Computed values

* theta-Al2O3 (C2/m), F on O's site next to Ga on Al's site, charge 0, spin 1/2, on the Al site with 4 O at a mean 1.77 Å and the O site with 3 Al at a mean 1.83 Å, about Cs symmetry, nucleus: F with 2 Al at 1.85 Å, part of the defect, 2.21 Å from the atom with the most spin: HSE06 (remark: this charge is never the stable one) spin density integrated over the atom's Voronoi cell 0.120 electrons, s-orbital spin population in the atom's PAW sphere 0.014 electrons, atomic p spin population ρ_p (PAW sphere) 0.043 electrons
* diamond cubic Si (Fd-3m), Ga on Si's site next to Se on Si's site, charge 0, spin 1/2, about C3v symmetry, nucleus: Si with 4 Si at 2.36 Å, 5.84 Å from the atom with the most spin, mean of 3 alike: DD-PBE0 on HSE06 geometries (remark: probably depends on the cell's size) spin density integrated over the atom's Voronoi cell 0.004 electrons
* 4H-carborundum, complex of a Mg dopant on a Si site and a vanadium dopant on a Si site, 4H polytype, charge -2, spin 1/2, on the quasi-cubic site of Si and the quasi-cubic site of Si, about C1 symmetry, nucleus: V with 4 C at 1.85 to 2.01 Å, part of the defect and with the most spin: DD-PBE0 on HSE06 geometries spin density integrated over the atom's Voronoi cell 0.997 electrons
* hafnium zirconate (HfZrO4) (Pc), Ti-Y pair (Ti_Hf–Y_Zr), polar orthorhombic phase, Hf and Zr in alternate (001) planes, charge 0, spin 1/2, about C1 symmetry, nucleus: Y with 8 O at 2.16 to 3.02 Å, part of the defect, 2.38 Å from the atom with the most spin: DD-PBE0 on HSE06 geometries (remark: a lower, rearranged state exists) spin density integrated over the atom's Voronoi cell -0.001 electrons
* wurtzite AlN (P63mc), Si on Al's site next to a vacancy of Al, charge 0, spin 1, about C1 symmetry, nucleus: Si with 4 N at 1.69 to 1.80 Å, part of the defect, 5.01 Å from the atom with the most spin: r²SCAN on HSE06 geometries spin density integrated over the atom's Voronoi cell 0.000 electrons
* zinc-blende gallium(III) phosphide (F-43m), Te-H pair (Te_P–H_i), charge +1, spin 1/2, about Cs symmetry, nucleus: Ga with 3 P at 2.32 to 2.36 Å, 1 H at 2.61 Å and 1 Te at 2.66 Å, 3.69 Å from the atom with the most spin: DD-PBE0 on HSE06 geometries (remark: this charge is never the stable one) spin density integrated over the atom's Voronoi cell 0.041 electrons
* zirconium orthosilicate (ZrSiO4) (I41/amd), Al-F pair (Al_Si–F_O), charge -1, spin 1/2, about Cs symmetry, nucleus: Si with 4 O at 1.61 to 1.63 Å, 3.67 Å from the atom with the most spin, mean of 2 alike: r²SCAN on HSE06 geometries spin density integrated over the atom's Voronoi cell 0.006 electrons
* beta-trisilicon tetranitride, Ir dopant on a Si site, charge 0, spin 1/2, about Cs symmetry, nucleus: Si with 4 N at 1.69 to 1.74 Å, 3.13 Å from the atom with the most spin, mean of 2 alike: r²SCAN on HSE06 geometries spin density integrated over the atom's Voronoi cell 0.012 electrons